{"compound": "clean (010) face of orthorhombic NiSi (Pnma, shortest axis b)", "system": "surface Ni atom (bonded to 4 Si, and to Cl of the adsorbate; 0.1 Å above the adsorbate-free surface's top heavy atom) beside reacted BCl3 (split into BCl2 (on Ni and Si) and Cl (on Si)), areal coverage of 0.89 per square nanometer", "method": "r²SCAN on r²SCAN+rVV10 geometries", "remark": "the thin slab distorts; the surface is metastable, as it has a lower form; other products may be lower", "Q_Bader of Ni (ground state) [e]": -0.29, "net Bader charge of the core-ionized nickel atom, core-hole charge included [e]": 0.06}
{"compound": "MoBr2* dissociation to MoBr* + Br* on B/Mo(110) with 23.2 B atoms/nm²", "system": "supercell area of 1.12 nm²", "method": "harmonic transition-state theory on RPBE//rev-vdW-DF2", "remark": "no saddle, as the path falls straight to the products", "log₁₀ of the forward rate constant k_f (s⁻¹) at 200 °C": 13.0, "log₁₀ of the forward rate constant k_f (s⁻¹) at 300 °C": 13.1, "log₁₀ of the forward rate constant k_f (s⁻¹) at 400 °C": 13.1, "log10 k_b (s⁻¹ per site, unit coverages) at 300 °C": 8.6}
{"compound": "aqueous [Cd(HO2)(H2O)5]⁺", "system": "octahedral, singlet, ligand bound by 1 O, protonated at O; ligand, in any protonation state: peroxide", "method": "B3LYP-D4/C-PCM with no outer waters", "remark": "a structure keeps a stray imaginary mode", "Cd-O(ligand) coordination bond length [Å]": 2.213, "length of the shortest Cd–OH₂ bond [Å]": 2.346, "greatest cadmium–oxygen bond length to an aqua ligand [Å]": 2.401}
{"compound": "F on O's site in amorphous InGaZnO4 of low density (5.24 g/cm³)", "system": "charge +1, as a fluoride ion, with F bonded to Ga at 1.89 Å, In at 2.36 Å, In at 2.51 Å", "method": "r²SCAN", "remark": "a learned potential made the glass", "ω_max of the defect (harmonic, host fixed) [1/cm]": 430, "q_Bader of that F [e]": -0.80}
{"compound": "AlH2Cl(a) → AlH2(a) + Cl(a) on the Ru(0001) facet", "method": "harmonic transition-state theory on RPBE//rev-vdW-DF2", "remark": "the saddle is mainly another motion than the bond's breaking", "log₁₀ of the forward rate constant k_f (s⁻¹) at 200 °C": 2.5, "log₁₀ of the forward rate constant k_f (s⁻¹) at 300 °C": 4.2, "log₁₀ of the forward rate constant k_f (s⁻¹) at 400 °C": 5.4, "log10 k_b (s⁻¹ per site, unit coverages) at 300 °C": 10.0, "log10 of the fraction of gas-phase collisions with the surface that lead to reaction at 300 °C": 0.0}
{"compound": "GaMe3 adsorbed on chlorinated rutile TiO2(110), with 2.6 terminal Cl and 2.6 bridging Cl per nm²", "system": "not dissociated, surface concentration 0.87E14 cm-2", "method": "r²SCAN+rVV10", "remark": "at best metastable, as a reacted form is lower in r2SCAN+rVV10", "shortest C-Ti bond length between adsorbate and surface [Å]": 2.53, "maximum change in Ga–C bond length upon adsorption [Å]": 0.076}
{"compound": "wurtzite aluminum nitride", "space_group": "P6_3mc", "system": "N antisite on the Al site, spin magnetic moments of 1 and 2 μB in charge states -1 and -2, respectively", "method": "HSE", "remark": "from an extrapolated curve; such values missed their lab check", "lattice relaxation energy in charge state -2, starting from the relaxed structure of charge state -1 [eV]": 3.98}
{"compound": "amorphous Ga-Zn-O with Ga:Zn = 5:1", "system": "Ga atom (neighbours O at 1.82, 1.85, 1.93 and 2.12 Å; nearest metal Ga at 2.78 Å; 1.74 Å from the defect) with the most spin in its sphere at an O vacancy (charge +1; the missing O was bonded to 2 Ga and 1 Zn; nearest metals Ga at 1.6 Å, Ga at 1.7 Å, Zn at 2.2 Å, Ga at 2.9 Å and Ga at 3.2 Å)", "method": "r²SCAN", "remark": "a learned potential made the glass; this form is never the stable one in HSE06", "s contribution to the local spin moment in the PAW sphere [electrons]": 0.063, "p component of the local spin magnetization in the PAW sphere [electrons]": 0.054, "atomic d spin population ρ_d within the PAW radius [electrons]": 0.011}